compound, space group, case, theory, remark, result
pristine Ru(0001), -, "surface Ru atom (bonded to 9 Ru, and to O of the adsorbate; level with the adsorbate-free surface's top heavy atom; one of 2 alike) beside intact adsorbed acetone, adsorbed at a surface density of 0.99 × 10¹⁴ per cm²", r2SCAN on r2SCAN+rVV10 geometries, -, "Bader charge of Ru (ground state) 0.11 e; Bader charge of Ru (with the core hole, counting its charge) -0.17 e"
isolated slab with 10 metal-atom layers built from bulk P42/nmc HfO2 in the (101) orientation, -, "Miller indices referred to a 3.6 × 3.6 × 5.2 Å cell, clean surface", one-shot HSE06 on r2SCAN+rVV10 orbitals and geometries, not checked against measurements; the k-mesh can miss a band edge, "electron affinity (from the bulk band edge, mean of both faces) 1.98 eV"
O-substituted wurtzite AlN (anion-site fraction 12.5%) with compensating cation vacancies (cation-site fraction 4.17%), -, "monodomain state, Al46N42O6 cell at its equilibrium lattice parameters", DFT (PBEsol), not checked against measurements, elastic constant C11 340 GPa; elastic constant C12 123 GPa; elastic constant C13 101 GPa; elastic constant C33 320 GPa; elastic constant C44 102 GPa
melt-quenched amorphous InGaZnO4 (quench rate 3 K/ps), -, "Zn atom (bonded to 5 O; 2.95 Å from the defect) at interstitial H (charge -1; as a hydroxyl; nearest metals Zn at 2.4 Å, Ga at 2.5 Å, In at 2.6 Å, In at 2.7 Å and Zn at 3.0 Å)", LAK on r2SCAN geometries, "such values missed their lab check; a learned potential made the glass; it may ionize in a larger cell; metals trap two of the electrons, and in HSE06 such forms are almost never as stable as charge +1; includes a lasting rearrangement of the glass", quadrupole coupling C_Q of ⁶⁷Zn -27.7 MHz
gas-phase dissociation GeCl3(NEt2) → GeCl3 + NEt2, -, -, PBE0-D3(BJ)//ωB97X-D3(BJ), not checked against measurements, bond dissociation energy at 0 K 2.88 eV
amorphous In-Ga-Zn oxide (In:Ga:Zn = 2:1:3), -, "O atom (bonded to 1 In, 1 Ga and 1 Zn; 3.57 Å from the defect) at an O vacancy (charge +2; the missing O was bonded to 2 In and 2 Zn; nearest metals Zn at 2.5 Å, Zn at 2.5 Å, In at 2.5 Å, In at 3.0 Å and Zn at 3.1 Å)", HSE06 on r2SCAN geometries, such values missed their lab check; a learned potential made the glass, quadrupole coupling C_Q of ¹⁷O 4.99 MHz
Mo2N, I41/amd, "Si migration by the vacancy mechanism, on Mo's site, paired with a vacancy of Mo", optB86b-vdW on r2SCAN geometries, "the same calculation in r2SCAN missed its lab check; the host's order may not be its lowest; the perfect host can distort, which makes this less sure; may not be converged with the cell's size", activation energy of diffusion at a fixed vacancy concentration 2.25 eV
"F-terminated Si(100)-(2×1), one F per dimer atom", -, "etch step (*Ge)SiF3 + HF(g) → *GeH + SiF4(g) (HF breaking the last Si-Ge back bond; once the site has reacted with 2 F2; Ge in place of two of the site's Si neighbours), surface unit cell of 1.18 nm²", r2SCAN+rVV10, other bonds change too, zero-point correction to the reaction energy (from the separated reactants to the separated products) 0.01 eV
HCl adsorbed on β-Si3N4(10-10) with 4.5 NH2 and 4.5 NH per nm², -, "coverage 0.76 per nm², intact", ωB97M-V//r2SCAN+rVV10, "not checked against measurements; at best metastable, as a reacted form is lower in r2SCAN+rVV10", adsorption energy (negative if bound) -0.22 eV
HNiPr2 → CH3CHNHCH(CH3)2 + CH3 (gas phase), -, parent molecule: diisopropylamine, ωB97M-V//ωB97X-D3(BJ), not checked against measurements, bond dissociation energy at 0 K 3.40 eV
HCOOH/MgO(100) adsorption system with a bare substrate, -, "coverage 0.71 per nm², reacted: split into CHO2 (on Mg) and H (on O), 1 O-H bond opened", r2SCAN+rVV10, other products may be lower, reactive adsorption energy from the gas (negative if exothermic) -1.65 eV
α-cristobalite SiO2(101) with 4.9 single Si-OH groups per nm², -, "reaction O-BCl2* + H → O-BCl* + HCl (ligand's removal by a hydrogen atom; following O-H* + BCl3 → O-BCl2* + HCl; the grafted B is bonded to one O of the surface), surface cell area 1.63 nm²", ωB97M-V//r2SCAN+rVV10 with a CCSD(T) cluster correction, not checked against measurements, "activation barrier (from the adsorbed state) 1.11 eV; transition-state energy (relative to the separated reactants) 1.13 eV; reverse barrier (from the adsorbed products) 0.75 eV; overall barrier (largest rise from any state to a later one, desorption included) 1.13 eV"
"Si(001)-(2×1) with its surface layer replaced by Ge, otherwise H-covered", -, "reaction SiH2* → Si* + H2(g) (elimination from an adsorbed fragment; the group's H leaves with one of its own H atoms) bridging neighbouring atoms of two dimers in one row (Ge and Ge), surface cell area 2.36 nm²", ωB97M-V//r2SCAN+rVV10 with a CCSD(T) cluster correction, not checked against measurements, activation barrier 2.17 eV; reverse barrier (from the adsorbed products) 0.88 eV
the gas-phase dissociative ionization e⁻ + MoH3 → MoH2⁺ (rearranged) + H + 2 e⁻, -, -, ωB97M-V//ωB97X-D3(BJ), not checked against measurements, thermochemical threshold energy at 0 K 9.45 eV
Si28B6P4O75 model of BPSG with three B and two P for every 14 Si, -, "reaction B-O + HCl → B-Cl + H-O of one molecule with one B-O bond, at a single typical bond 1.38 Å long, where the attacked boron has 3 B–O bonds and the leaving oxygen has 1 O–B and 1 O–P bonds 142° apart", r2SCAN+rVV10, this method missed its lab check on reaction energies; the glass is a bond-switching model, "free energy of reaction (each gas at 1 bar, 25 °C) 1.09 eV; free energy of reaction (each gas at 1 bar, 400 °C) 1.68 eV; free energy of reaction (each gas at 1 bar, 900 °C) 2.42 eV"
rutile TiO2 with 1 Sc for Ti and 1 P for Ti in 8 formula units, -, "lowest arrangement found, stress-free, space group Cm, the ideal rutile cell's axes a ≤ b, single domain at 0 K and fixed strain", r2SCAN+rVV10 with PBEsol's Born charges and ε∞, "this method missed its lab check; the cell is polar, so this may be a frozen ferroelectric's response; undoped rutile TiO2 comes out much too soft", mean static permittivity 94.8; static permittivity along a 106; static permittivity along b 106; static permittivity along c 73.2
elementary step CN_ads → C_ads + N_ads at the Si-terminated TaSi2(10-12) surface, -, -, harmonic transition-state theory on RPBE//rev-vdW-DF2, the surface itself rearranges, "log10 of the forward rate constant in s⁻¹ (200 °C) 3.4; log10 of the forward rate constant in s⁻¹ (300 °C) 5.0; log10 of the forward rate constant in s⁻¹ (400 °C) 6.2; log10 of the backward rate constant in s⁻¹ (300 °C, per site at unit coverages) 1.5"
gaseous InBr3(C2H4), -, name: tribromo(ethylene)indium, ωB97X-D3(BJ), -, In-Br distance (center to ligand) 2.444 Å; In-C distance (center to ligand) 2.743 Å; Br-In-Br angle 118 degrees; smallest Br-In-C2H4 angle 94 degrees; largest Br-In-C2H4 angle 100 degrees
reaction (MeCp)* + O* → cyclo[C(CH2)CHCHCHCH]* + OH* on Ir(211), -, -, r2SCAN+rVV10//rev-vdW-DF2, the same calculation in rev-vdW-DF2 missed its lab check, activation barrier from the separately adsorbed reactants 1.45 eV
a Ga dangling bond (backed by three N) near the interface of SiO2 on the polar faces of GaN, -, "0.7 Å into the GaN from interface 1, the Ga face, (0001), of GaN against SiO2, total charge 0, reaction: among the atoms of Ga• + HF, a step that breaks N-Ga, Ga-F and O-H and forms Ga-H, Ga-F and Ga-O", LC-ωPBE, "one path at one site in one model; a more direct path may be much lower; more than one step, with one saddle converged; not checked against measurements", energy of the transition state relative to the neutral dangling bond alone and HF in the gas 0.62 eV
Ti(NH3)Cp adsorbed on N/Ti-terminated TiN(100), -, -, rev-vdW-DF2, -, net Bader charge on the adsorbate 0.43 e; work function change on adsorption (one adsorbate per 1.07 nm²) -0.46 eV; highest harmonic wavenumber of the adsorbate 3380 cm-1
crystalline GaAs (F-43m) containing 6.25 Sn_Ga impurities per hundred Ga sites (1.4×10²¹ cm⁻³), -, "without spin-orbit coupling, periodic arrangement of neutral dopant atoms, undoped bulk r2SCAN cell dimensions", LAK on r2SCAN geometries, not checked against measurements; the Fermi level is uncertain; the sampled k-points may miss some valleys, Fermi level above the conduction band edge 0.664 eV
gaseous GeCl3(NEt2), -, name: trichloro(diethylamino)germane, binary-encounter-Bethe (BEB) theory on Hartree-Fock orbitals with an ωB97M-V threshold, not checked against measurements, total electron-impact ionization cross section at 70 eV 23.8 Å²; total electron-impact ionization cross section at 100 eV 23.1 Å²; total electron-impact ionization cross section at 200 eV 18.2 Å²; total electron-impact ionization cross section at 500 eV 10.6 Å²; total electron-impact ionization cross section at 1000 eV 6.39 Å²
gas-phase reaction BH2Et → BH2 + Et, -, -, a collision-limit estimate on ωB97M-V//PBE0-D3(BJ), not checked against measurements, log10 of an upper bound on the high-pressure rate constant in s⁻¹ (200 °C) -29.0; log10 of an upper bound on the high-pressure rate constant in s⁻¹ (300 °C) -20.6; log10 of an upper bound on the high-pressure rate constant in s⁻¹ (400 °C) -14.8
gas-phase dissociative ionization e⁻ + HfCp2F → HfCp2⁺ + F + 2 e⁻, -, -, r2SCAN-D4//ωB97X-D3(BJ), not checked against measurements, thermochemical threshold energy at 0 K 12.23 eV
uncovered InP(110) surface, -, "reaction SiMe3(NMe2) → SiMe3* + NMe2* (dissociative adsorption), surface cell area 1.47 nm²", r2SCAN+rVV10, -, zero-point correction to the activation barrier (from the adsorbed state) -0.03 eV; zero-point correction to the transition-state energy (relative to the separated reactants) -0.02 eV; zero-point correction to the adsorption energy before reaction 0.00 eV; zero-point correction to the reaction energy (from the separated reactants to the product) -0.01 eV
Ta at the Σ5 (310)[001] symmetric tilt grain boundary of Cu (fcc), -, "substitutional at Cu site, 2.47 solute atoms/nm²", DFT (r2SCAN), -, "shortest Ta-Cu distance 2.64 Å; Bader charge of the Ta solute 1.30 e; expansion normal to the boundary, relative to the clean one 0.06 Å"
"tetragonal (P42/nmc) ZrO2 with La on 12.5% of the cation sites and compensating vacancies on 3.12% of the O sites, with the dopants clustered on neighbouring sites", -, fully relaxed Zr28La4O62 supercell, DFT (r2SCAN), "the same calculation in r2SCAN+rVV10 missed its lab check; the polar phase is strongly distorted; the tetragonal cell is distorted, and is tetragonal only on average", energy relative to the polar Pca21 phase -30.4 meV per formula unit
reaction NbF2Cl3(g) + e⁻ → NbFCl3⁺(g) + F(g) + 2e⁻, -, -, ωB97M-V//ωB97X-D3(BJ), not checked against measurements, thermochemical threshold energy at 0 K 12.67 eV
CH3C(CH2)OH* dissociation to CH3C(CH)OH* + H* over the Ru/Si-terminated CsCl-type RuSi(110) slab, -, -, RPBE//rev-vdW-DF2, -, activation barrier from the adsorbed reactant 1.21 eV; energy of the transition state relative to the gas-phase reactant 1.21 eV
formation of In(N(CH3)2)(CH3)2 and SiH3CH3 from In(CH3)3 and SiH3N(CH3)2 by gas-phase ligand exchange, -, -, PBE0-D3(BJ)//ωB97X-D3(BJ), not checked against measurements, "activation enthalpy at 298 K (from separated reactants, singlet path) 54.9 kJ/mol"
amorphous indium gallium zinc oxide with an atomic ratio of In:Ga:Zn = 10:1:1, -, "Ga atom (bonded to 4 O at 1.80 to 1.88 Å) (the higher in coupling of 2 such), sample 4, generated by quenching, no defect introduced", r2SCAN with semicore states, such values missed their lab check; a learned potential made the glass, quadrupole coupling C_Q of ⁷¹Ga 20.7 MHz